Simulation summary

When amorphous 61.3Al2O3·38.7SiO2 is calculated with r²SCAN+rVV10 (remark: a learned potential made the glass), the mass per unit volume is 3.000 g/cm^3, the Young's modulus E is 140.711 GPa, the average cation coordination number is 4.527, the mean nearest-neighbour bond distance is 1.780 Å and the E_form is -3.141 eV per atom. We ran r²SCAN+rVV10 on amorphous Hf0.8Si0.2O0.839N0.774 (remark: a learned potential made the glass) and found that its mass per unit volume is 8.768 g/cm^3, its Young's modulus E is 154.547 GPa, its average cation coordination number is 5.592, its mean nearest-neighbour bond distance is 2.079 Å and its E_form is -2.569 eV per atom. When amorphous Ge42As7Te29Se22 is calculated with r²SCAN+rVV10 (remark: a learned potential made the glass), the volumetric mass density is 5.09 g/cm^3. We ran r²SCAN+rVV10 on amorphous 86.5SiO2·9.4ZrO2·4.2Al2O3 (remark: a learned potential made the glass; the cells have voids) and found that its volumetric mass density is 2.38 g/cm^3.